First-principles data

At the MACE-MPA-0 (machine-learned potential) level, trigonal ZnCdCaS₃ (P3m1) shows an elastic stiffness coefficient c44 of 1.33 GPa and a Poisson's ratio from the Hill-averaged bulk and shear moduli of 0.428.
At the optB86b-vdW level, Cd2ZnTe3 (Imm2) shows an average volume per atom of 32.9 A^3/atom.